Computed values

Task: estimate the r²SCAN+rVV10 result for Ag at the coherent Cu(111)/bilayer h-BN interface (substituting at the most open Cu lattice site, areal density one solute per 0.66 nm², 1:1 cell matching, rotation angle 0°, BN in-plane strains of 0.7% and 0.7%) (remark: not checked against measurements; an idealized interface, with no sites tried inside the BN).
Answer: segregation energy from a substitutional site in bulk Cu (negative if bound) -0.52 eV

Task: estimate the LC-ωPBE-D3(BJ)/SMD//B3LYP-D4 result for the aqueous cleavage of the Ge-N bond of Ge(OH)3-NHGeH3 (a cluster model of germanium oxynitride) by HF2⁻ (3 further explicit waters, etchant at 1 mol/L, associative path) (remark: this method missed its lab check).
Answer: Gibbs energy of the reactant complex relative to the separated reactants (25 °C) 17.7 kJ/mol, Gibbs energy of the first transition state relative to the separated reactants (Ge-F forms, 25 °C) 29.2 kJ/mol, Gibbs energy of the first intermediate relative to the separated reactants (adduct, 25 °C) -16.5 kJ/mol, Gibbs energy of the second transition state relative to the separated reactants (Ge-F forms, 25 °C) 12.3 kJ/mol, Gibbs energy of the second intermediate relative to the separated reactants (adduct, 25 °C) -13.6 kJ/mol and Gibbs energy of the third transition state relative to the separated reactants (Ge-N breaks, 25 °C) 23.2 kJ/mol